formula	space group	method	result	experiment
PbZr$_3$O$_2$	C2/m, no. 12	DFT (r2SCAN)	density 8.37 g/cm³; energy above competing phases 50 meV/atom; cohesive energy 6.28 eV/atom; states at Fermi level 0.19 per eV per atom	-
ordered In$_{0.25}$Al$_{0.75}$N	Pna2$_1$, no. 33	DFT (r2SCAN)	density 4.55 g/cm³; energy above competing phases 19 meV/atom; cohesive energy 5.27 eV/atom	-
Ga$_3$AlO$_3$	C2/m, no. 12	DFT (r2SCAN)	density 5.40 g/cm³; energy above competing phases 60 meV/atom; cohesive energy 4.83 eV/atom; states at Fermi level 0.10 per eV per atom	-
Mg$_3$AgSb$_3$	Cm, no. 8	r2SCAN+rVV10	density 5.16 g/cm³; energy above competing phases 26 meV/atom	-
niobium dioxide	P$\bar{4}$, no. 81	DFT-PBEsol	density 4.57 g/cm³; energy above competing phases 131 meV/atom; states at Fermi level 0.30 per eV per atom	NbO2 (tetragonal, I41/a): density = 5.9 g/cm³ (theoretical density)
lithium perrhenate	P4$_2$/mnm, no. 136	DFT (r2SCAN)	density 2.75 g/cm³; energy above competing phases 22 meV/atom; cohesive energy 5.39 eV/atom	LiReO4 (phase not stated): density = 4.61 g/cm³
Co$_3$Rh	P6$_3$/mmc, no. 194	DFT (r2SCAN)	density 9.98 g/cm³; energy above competing phases 19 meV/atom; cohesive energy 4.90 eV/atom; states at Fermi level 0.71 per eV per atom	-
RaAgSb	P6$_3$/mmc, no. 194	r2SCAN+rVV10	density 7.61 g/cm³; energy above competing phases -100 meV/atom; cohesive energy 3.38 eV/atom	-